DFT results

Cu₂O (space group R-3m, #166), +2.4% strain applied along the [1-100] axis | DFT (PBEsol) | strain energy E_s -0.104 meV/atom | axial stress under uniaxial loading (tensile positive) -0.131 GPa
OSn, sheet, +4% uniaxial strain along the shortest lattice vector, other dimensions fixed | PET-OMAD-S (machine-learned potential) | strain energy E_s 6.725 meV/atom | uniaxial membrane stress (negative in compression) 1.466 N/m
N₄PSc₅ (space group R-3m, #166), (11-20) in-plane biaxial strain of +1.5% | MACE-MPA-0 (machine-learned potential) | strain energy E_s 6.040 meV/atom | average in-plane stress (tensile positive) 4.899 GPa
NbOI2 (space group C2), -1% uniaxial strain along [001] | PBE+D3(BJ) | strain energy E_s 0.741 meV/atom | axial stress under uniaxial loading (tensile positive) -0.888 GPa
HfO₈TiZr₂ (space group I-42m, #121), (110) biaxial strain, ε_∥ = -3%, ε_⊥ = 0 | r2SCAN meta-GGA | strain energy E_s 27.09 meV/atom | average in-plane stress (tensile positive) -14.16 GPa
O₂Si (space group C2/c, #15), (010) biaxial strain, ε_∥ = +1.6%, ε_⊥ = 0 | MACE-MPA-0 (machine-learned potential) | strain energy E_s 2.456 meV/atom | average in-plane stress (tensile positive) 1.516 GPa
Ti2PBr (space group P-6m2), +2% biaxial strain in the (0001) plane | PET-OMAD-S (machine-learned potential) | strain energy E_s 3.836 meV/atom | average in-plane stress (tensile positive) 1.737 GPa
O₈TiZr₃ (space group I-42m, #121), (001) in-plane biaxial strain of -1.5% | MACE-MPA-0 (machine-learned potential) | strain energy E_s 7.474 meV/atom | average in-plane stress (tensile positive) -6.989 GPa
19H-CSi, (0001) in-plane biaxial strain of -2.4% | Vashishta (force field) | strain energy E_s 18.05 meV/atom | average in-plane stress (tensile positive) -12.19 GPa
Cd₃S₃Se₂Zn₂ (space group Cm, #8), +2.25% strain along [001], no Poisson relaxation | Stillinger-Weber (force field) | strain energy E_s 4.433 meV/atom | axial stress under uniaxial loading (tensile positive) 2.585 GPa
ZrTi3O8 (space group C2/m), -2% biaxial strain in the (001) plane | GFN1-xTB (tight binding) | strain energy E_s 5.736 meV/atom | average in-plane stress (tensile positive) -4.716 GPa
BaCF₂O₃Zn (space group P6₃/m, #176), (10-10) in-plane biaxial strain of +1.5% | PET-OMat-S (machine-learned potential) | strain energy E_s 1.502 meV/atom | average in-plane stress (tensile positive) 1.158 GPa
CsLuC2O6 (space group C2/c), -1% uniaxial strain along [100] | r2SCAN meta-GGA | strain energy E_s 0.281 meV/atom | axial stress under uniaxial loading (tensile positive) -0.373 GPa
GdAuIn (space group P-62m), +3% shear strain between [11-20] and [0001] | CHGNet 0.3.0 (machine-learned potential) | strain energy E_s 0.958 meV/atom | shearing stress 0.424 GPa
Cd₃Te₄Zn (space group P-43m, #215), -3.6% strain along [110], no Poisson relaxation | DFT (PBE) | strain energy E_s 8.722 meV/atom | axial stress under uniaxial loading (tensile positive) -2.311 GPa
F₆PbSi (space group R-3, #148), (10-10) in-plane biaxial strain of -0.5% | SevenNet-0 (machine-learned potential) | strain energy E_s 0.092 meV/atom | average in-plane stress (tensile positive) -0.182 GPa